First-principles data

crystal; space group; theory; shear modulus of elasticity [GPa]; modulus of elasticity in tension [GPa]; Poisson's coefficient ν; ρ_calc [g cm⁻³]; bulk modulus B [GPa]; universal anisotropy index A^U
orthorhombic Ru₃Al₂Ge; No. 65; r²SCAN; 120; 308; 0.28; 8.96; 231; 0.00
tetragonal Mg₄Au₃Ga; No. 123; r²SCAN; 28.1; 75.4; 0.34; 8.86; 78.4; 3.3
Ti4CN; P21/c; r²SCAN; 127; 316; 0.24; 4.74; 204; 0.26
orthorhombic Sc₄NiSi₈; No. 25; r²SCAN; 77.2; 184; 0.19; 3.64; 96.2; 0.38
trigonal La₂RhPd₃In₂; No. 156; r²SCAN; 29.5; 79.5; 0.35; 8.83; 86.1; 0.14
rhombohedral Y₃MgZn₄; No. 166; r²SCAN; 36.2; 91.3; 0.26; 5.37; 63.3; 0.28
Heusler MgNi₂In; -; r²SCAN; 43.7; 117; 0.34; 7.44; 122; 5.1
rhombohedral Ba₂CuAu; No. 160; r²SCAN+rVV10; 8.0; 21.1; 0.33; 5.96; 18.8; 2.8
orthorhombic BaCrO₃; No. 20; r²SCAN+U; 79.7; 200; 0.25; 6.18; 134; 0.21
monoclinic Pt₅B₂; No. 15; r²SCAN; 34.0; 97.5; 0.43; 17.6; 237; 1.9
orthorhombic BaIn₂Ga₄; No. 71; r²SCAN; 31.9; 78.3; 0.23; 6.30; 47.1; 0.26
anyuiite (AuPb₂); -; r²SCAN; 11.6; 32.8; 0.41; 12.9; 62.9; 0.05